Calculated properties

HSE06@PBE gives SnGe₂S₂O₄ [P1] a calculated E_g^dir of 2.966 eV.
r2SCAN+rVV10 predicts that BaSr₂Hf₃O₉ [P4/mmm] has an effective mass of electrons of 0.48 m_e.